First-principles data

According to hybrid DFT (HSE06), LiLaS2 (R3m) has a theoretical band gap of 3.05 eV.